First-principles data

formula & space group & system & method & result \\
\hline
HgPd₅ & Cm & (001) surface, slab: large & RPBE & DFT-RPBE adsorption energy E_ads of H -0.11 eV; DFT-RPBE adsorption energy E_ads of S -0.28 eV; DFT-RPBE ΔΔE_ads(H − S) 0.17 eV \\
RhTe2 & C2/m & (20-1) surface, slab: large & RPBE & DFT-RPBE adsorption energy E_ads of H -0.09 eV; RPBE adsorption energy of CH₃ 1.03 eV; difference in adsorption energy (H minus CH₃) calculated with the RPBE functional -1.12 eV \\
RuNdSiH & P4/nmm & (001) surface & RPBE & DFT-RPBE adsorption energy E_ads of H -0.15 eV \\
ScHfAsP & P63/mmc & - & RPBE & DFT-RPBE adsorption energy E_ads of H -1.00 eV; RPBE adsorption energy of CO -2.44 eV \\
Zr₈Ge₈Sb₃AsTe₄ & Cmm2 & (001) surface, slab: large & RPBE & DFT-RPBE adsorption energy E_ads of H 0.01 eV; RPBE adsorption energy of OH 0.41 eV; difference in adsorption energy (H minus OH) calculated with the RPBE functional -0.40 eV \\
Os₂PaSi₂ & I4/mmm & (001) surface & RPBE & DFT-RPBE adsorption energy E_ads of H -0.32 eV \\
Be₃Ni & Pm-3m & (111) surface & RPBE & DFT-RPBE adsorption energy E_ads of H -0.42 eV \\
Ni3SnGe & R-3m & (0001) surface, slab: large & RPBE & DFT-RPBE adsorption energy E_ads of H -0.27 eV; DFT-RPBE adsorption energy E_ads of Cl -0.50 eV; DFT-RPBE ΔΔE_ads(H − Cl) 0.23 eV \\